Simulation summary

| formula | symmetry | case | functional | remark | result | observed |
|---|---|---|---|---|---|---|
| Li$_4$TeO$_5$ | P-1 | - | PW91 | - | hole effective mass m$_h$* harmonically averaged over directions 2.357 m0 | - |
| K2NiF4-type Ca$_2$SiO$_4$ | - | under biaxial strain of -1% in the (110) plane | DFT (r2SCAN) | doubtful | hole effective mass m$_h$* harmonically averaged over directions 1.146 m0 | - |
| Na2BiNbO6 | R-3 | at 2 GPa | DFT (r2SCAN) | - | hole effective mass m$_h$* harmonically averaged over directions 3.865 m0 | - |
| Na2TaNbO6 | R-3 | - | DFT-PBEsol | doubtful | hole effective mass m$_h$* harmonically averaged over directions 3.086 m0 | - |
| GeSi$_2$O$_6$ | C2/c | cell parameters taken from SnSi$_2$O$_6$ | DFT-PBE | doubtful | hole effective mass m$_h$* harmonically averaged over directions 3.445 m0 | - |
| GaAl$_2$BAs$_4$ | Cm | +2.4% axial strain along [100] at fixed cross-section | DFT (r2SCAN) | - | hole effective mass m$_h$* harmonically averaged over directions 0.212 m0; strain energy E$_s$ 5.890 meV atom⁻¹; σ (uniaxial, tension positive) 3.761 GPa | - |
| TaNbO$_5$ | Pm | +2% axial strain along [001] at fixed cross-section | DFT-PBEsol | doubtful | hole effective mass m$_h$* harmonically averaged over directions 2.186 m0 | - |
| CaZn$_3$O$_4$ | I-42m | - | GLLB-SC | - | hole effective mass m$_h$* harmonically averaged over directions 1.486 m0 | - |
| Sr$_2$ZrPbO$_6$ | Amm2 | - | DFT-PBEsol | doubtful | hole effective mass m$_h$* harmonically averaged over directions 1.101 m0 | - |
| RbSr$_2$AsI$_2$ | P-6m2 | - | rSCAN | - | hole effective mass m$_h$* harmonically averaged over directions 0.963 m0 | - |
| AlB$_2$N$_3$ | Cm | (001) in-plane biaxial strain of +2.4%, no out-of-plane cell relaxation | rev-vdW-DF2 | - | hole effective mass m$_h$* harmonically averaged over directions 1.091 m0; strain energy E$_s$ 23.89 meV atom⁻¹; mean in-plane stress (negative in compression) 17.24 GPa | - |
| ordered Zr$_{0.5}$Ti$_{0.5}$S$_2$ | P4/nbm | - | DFT (r2SCAN) | - | hole effective mass m$_h$* harmonically averaged over directions 1.323 m0 | - |
| Tl$_3$AsSe$_3$ | R3m | - | rSCAN | - | hole effective mass m$_h$* harmonically averaged over directions 0.440 m0 | - |
| β-Si$_3$N$_4$ | P6$_3$/m | - | optB88-vdW | - | hole effective mass m$_h$* harmonically averaged over directions 1.013 m0 | - |
| GeSiC2 | P-4m2 | -2.25% biaxial strain in the (001) plane, other dimensions held | GLLB-SC | - | hole effective mass m$_h$* harmonically averaged over directions 0.448 m0 | - |
| PbGeSi2O8 | C2 | - | DFT-PBE | - | hole effective mass m$_h$* harmonically averaged over directions 3.661 m0 | - |
| HfGeO$_4$ | P-42$_1$m | under biaxial strain of +2.4% in the (001) plane | WC | - | hole effective mass m$_h$* harmonically averaged over directions 2.026 m0 | - |
| zinc-blende CdS | F-43m | at 4 GPa | DFT-PBE | - | hole effective mass m$_h$* harmonically averaged over directions 0.300 m0 | CdS (phase not stated) at ambient pressure: hole mass = 0.8 m_e (weighted average) |
| Ge7Si5 | Cm | - | DFT-PBEsol | - | hole effective mass m$_h$* harmonically averaged over directions 0.127 m0 | - |
| ZrOS | P213 | - | DFT (r2SCAN) | - | hole effective mass m$_h$* harmonically averaged over directions 0.648 m0 | - |
| Al$_3$B$_5$N$_8$ | Pmm2 | at 0.5 GPa | rev-vdW-DF2 | doubtful | hole effective mass m$_h$* harmonically averaged over directions 1.104 m0 | - |
| HfSn$_2$SiO$_8$ | Pmmm | (001) in-plane biaxial strain of +2%, no out-of-plane cell relaxation | DFT (r2SCAN) | - | hole effective mass m$_h$* harmonically averaged over directions 2.069 m0; strain energy E$_s$ 16.83 meV atom⁻¹; mean in-plane stress (negative in compression) 11.92 GPa | - |
| weberite-type Y$_3$TaO$_7$ | C222$_1$ | under uniaxial strain of -1% in the [010] direction | DFT-PBEsol | - | hole effective mass m$_h$* harmonically averaged over directions 1.880 m0; strain energy E$_s$ 1.054 meV atom⁻¹; σ (uniaxial, tension positive) -2.403 GPa | - |
| ordered Sn$_{0.0625}$Ge$_{0.0625}$Si$_{0.875}$ | P-42m | - | DFT-PBE | - | hole effective mass m$_h$* harmonically averaged over directions 0.214 m0 | - |
| ordered Si$_{0.5}$Ge$_{0.5}$ | I-4m2 | under biaxial strain of -1.6% in the (001) plane | GLLB-SC | - | hole effective mass m$_h$* harmonically averaged over directions 0.164 m0 | - |
| ordered W$_{0.75}$Mo$_{0.25}$Se$_2$ | P-6m2 | cell parameters taken from W$_3$MoS$_8$ | rSCAN | - | hole effective mass m$_h$* harmonically averaged over directions 0.827 m0 | - |
| ordered PbS$_{0.5}$Se$_{0.5}$ | P-4m2 | - | TPSS | doubtful | hole effective mass m$_h$* harmonically averaged over directions 0.630 m0 | - |
| ZnSiO3 | C2/m | - | AM05 | doubtful | hole effective mass m$_h$* harmonically averaged over directions 1.188 m0 | - |
| Ca$_2$PI | R-3m | - | WC | - | hole effective mass m$_h$* harmonically averaged over directions 0.664 m0 | - |
| In$_5$AlP$_6$ | P-4m2 | at 6 GPa | SCAN | - | hole effective mass m$_h$* harmonically averaged over directions 0.237 m0 | - |
| CdZn$_2$In$_2$O$_6$ | R3m | - | DFT-PBE | - | hole effective mass m$_h$* harmonically averaged over directions 1.177 m0 | - |
| PbGeO2 | Cm | - | rev-vdW-DF2 | - | hole effective mass m$_h$* harmonically averaged over directions 2.285 m0 | - |